Compound; Case; Theory; Remark; Result
amorphous InGaZnO_x (In/Ga/Zn molar ratio 1/2/1); O atom (bonded to 1 Ga and 3 Zn at 1.92 to 2.05 Å), quenched structure 1, no defects; DFT (r2SCAN); "such values missed their lab check; a learned potential made the glass"; "¹⁷O quadrupolar coupling constant C_Q 1.37 MHz; asymmetry η_Q of the quadrupole coupling tensor 0.22"
amorphous InGaZnO_x (In/Ga/Zn molar ratio 1/1/4); "O atom (bonded to 1 In, 1 Ga and 1 Zn; 3.34 Å from the defect) at an O vacancy holding one H (charge -1; as H on metal; the missing O was bonded to 1 In and 2 Zn; nearest metals Zn at 1.9 Å, Zn at 1.9 Å, In at 2.5 Å, Zn at 3.0 Å and Ga at 3.1 Å)"; LAK on r²SCAN geometries; "such values missed their lab check; a learned potential made the glass; metals trap two of the electrons, and in HSE06 such forms are almost never as stable as charge +1; includes a lasting rearrangement of the glass"; ¹⁷O quadrupolar coupling constant C_Q 4.19 MHz